ωB97M-V//r2SCAN+rVV10 run on CO2 adsorbed on bare monoclinic HfO2(-111), coverage 0.76 per nm², intact finished: adsorption energy (negative if bound) = -1.52 eV
rev-vdW-DF2//r2SCAN+rVV10 run on Sn(NMe2)4 adsorbed on α-cristobalite SiO2(101) with 4.9 single silanols per nm², not dissociated, surface concentration 0.61E14 cm-2 (remark: the same calculation in r2SCAN+rVV10 missed its lab check) finished: adsorption energy (negative if bound) = -1.24 eV
CCSD(T)-corrected RPA+rSE//r2SCAN+rVV10 run on HF adsorbed on Si(111), with one OH on each top Si atom, coverage 0.87 per nm², intact (remark: not checked against measurements; an idealized termination) finished: adsorption energy (negative if bound) = -0.67 eV
r2SCAN+rVV10 run on Zr(NEtMe)4 adsorbed on bare α-Al2O3(0001), not dissociated, surface concentration 0.73E14 cm-2 (remark: not checked against measurements) finished: adsorption energy (negative if bound) = -6.32 eV
RPBE run on atomic O/Ru(101̄0), clean surface, adsorbate loading of 1.09 per nm² (remark: the same calculation in r2SCAN+rVV10 missed its lab check) finished: adsorption energy (negative if bound) = -5.32 eV, adsorption energy (against half a free O2 molecule) = -2.42 eV